Calculated properties

* (110)-oriented ZnF2 surface, ligand transfer F* + HCOOH → HCOO* + HF, which hands HCOO to a top Zn atom (originally bonded to 5 F), periodic surface cell, 1.65 nm² in area: r²SCAN+rVV10 Bader charge on the reacting F atom in the transition state -0.76 e, Bader charge on the reacting H atom in the transition state 0.69 e